First-principles data

* a-InGaZnO$_4$ obtained at a quenching rate of 3 K ps⁻¹, O atom (bonded to 2 In, 1 Ga and 1 Zn; 1.67 Å from the defect) at interstitial H (charge -1; as a hydroxyl; nearest metals Zn at 2.4 Å, Ga at 2.5 Å, In at 2.6 Å, In at 2.7 Å and Zn at 3.0 Å): HSE06 on r²SCAN geometries (remark: such values missed their lab check; a learned potential made the glass; it may ionize in a larger cell; metals trap two of the electrons, and in HSE06 such forms are almost never as stable as charge +1; includes a lasting rearrangement of the glass) ¹⁷O quadrupole coupling constant (C_Q) 2.47 MHz